Within transition-state theory on HSE06-D3(BJ)//r²SCAN+rVV10, tricarbonyl(trimethylenemethane)ruthenium adsorbed on a-SiO₂ (4.1 OH/nm²) (1.45 nm² cell, gas at 10 Pa) (remark: not checked against measurements; one patch of a glass that a learned potential made; the reference surface relaxed to a lower form; the slab has a lower form) is found to have a log10 of the fractional coverage of physisorbed or chemisorbed intact molecules in equilibrium with the gas at 250 °C, not counting reactions of -5.6.
Within transition-state theory on rev-vdW-DF2//r²SCAN+rVV10, (cyclopentadienyl)trimethoxohafnium adsorbed on a full inhibitor layer of bis(dimethylamino)dimethylsilane (bound by SiMe2(NMe2)2 → SiC6H17N2* + ½ H2; 1.9 per nm²) on clean Ru(0001) surface (1.57 nm² cell, gas at 10 Pa) (remark: not checked against measurements; with estimated vibrations) is found to have a log10 of the fractional coverage of physisorbed or chemisorbed intact molecules in equilibrium with the gas at 250 °C, not counting reactions of -9.5.
ZrCl4 adsorbed on amorphous Si3N4 with 4.3 NH2 and 4.3 NH per nm² (1.16 nm² cell, gas at 10 Pa) was studied in transition-state theory on rev-vdW-DF2//r²SCAN+rVV10 (remark: not checked against measurements; one patch of a glass that a learned potential made; the slab has a lower form), where its log10 of the fractional coverage of physisorbed or chemisorbed intact molecules in equilibrium with the gas at 250 °C, not counting reactions equals 0.0.